Computed values

* RbCl3 (#166): PET-OMAD-S (machine-learned potential) lowest zone-centre optic mode frequency (negative when imaginary) 52.27 cm-1
* Co4Ga3Sn (P4/mmm): PET-OMat-S (machine-learned potential) lowest zone-centre optic mode frequency (negative when imaginary) 61.23 cm-1
* GaB3N4 (Imm2): PET-MAD-S 1.6+D3(BJ) (machine-learned potential) lowest zone-centre optic mode frequency (negative when imaginary) -238.8 cm-1
* Pd4La2P3 (#119): r2SCAN meta-GGA lowest zone-centre optic mode frequency (negative when imaginary) 66.18 cm-1
* CoFe4Hf (#216): PET-OMat-S (machine-learned potential) lowest zone-centre optic mode frequency (negative when imaginary) 124.9 cm-1
* Ag3RbBr6 (#65): PET-MAD-S 1.6 (machine-learned potential) lowest zone-centre optic mode frequency (negative when imaginary) -36.55 cm-1
* HfMo4SiN2 (#187): HSE06 hybrid DFT lowest zone-centre optic mode frequency (negative when imaginary) 24.30 cm-1
* In2AuTi3 (#123): SOGGA lowest zone-centre optic mode frequency (negative when imaginary) 72.64 cm-1
* CuCoRu2Ti4 (#38): PET-OMat-S (machine-learned potential) lowest zone-centre optic mode frequency (negative when imaginary) 110.6 cm-1
* GaScY2N4 (#65): DFT (PBEsol) lowest zone-centre optic mode frequency (negative when imaginary) -125.3 cm-1
* Ti4CaBa3O10 (#139): DFT (PBEsol) lowest zone-centre optic mode frequency (negative when imaginary) -110.8 cm-1
* AgInS (#166): PET-OMat-S (machine-learned potential) lowest zone-centre optic mode frequency (negative when imaginary) -53.39 cm-1
* Al3GaSc3N7 (#160): PET-MAD-S 1.6 (machine-learned potential) lowest zone-centre optic mode frequency (negative when imaginary) 93.24 cm-1
* In3Ni8Ag (#160): PET-OMat-S (machine-learned potential) lowest zone-centre optic mode frequency (negative when imaginary) 62.08 cm-1
* Cu5AgCo (#160): EAM (force field) lowest zone-centre optic mode frequency (negative when imaginary) 32.72 cm-1
* AlNiIrCu (#47): PET-OMat-S (machine-learned potential) lowest zone-centre optic mode frequency (negative when imaginary) 71.67 cm-1
* SnCuAu2 (#225), P = 4 GPa: PET-OMat-S (machine-learned potential) lowest zone-centre optic mode frequency (negative when imaginary) 80.51 cm-1
* Cu2InAlO4 (P2/m): DFT (PBEsol) lowest zone-centre optic mode frequency (negative when imaginary) 53.83 cm-1
* Ni3Pd3Fe2 (#47): MACE-MPA-0 (machine-learned potential) lowest zone-centre optic mode frequency (negative when imaginary) 111.2 cm-1
* BeMg2Te3 (Cmc21): DFT (PBEsol) lowest zone-centre optic mode frequency (negative when imaginary) 42.41 cm-1, mean high-frequency relative permittivity 6.309, lowest photon energy hν with α ≥ 10 μm⁻¹ 3.270 eV, optical reflectance for 589 nm light 23.75 %, real refractive index (589 nm) 2.901, extinction coefficient k at 193 nm 2.351
* Cu6Pd2Pt (#12): EAM (force field) lowest zone-centre optic mode frequency (negative when imaginary) 65.98 cm-1
* BeHgMgS3 (#156): DFT (PBEsol) lowest zone-centre optic mode frequency (negative when imaginary) 14.63 cm-1
* AlSnFe (#107): PET-OMat-S (machine-learned potential) lowest zone-centre optic mode frequency (negative when imaginary) 137.4 cm-1
* AlAg6In (#123): GAM lowest zone-centre optic mode frequency (negative when imaginary) 79.04 cm-1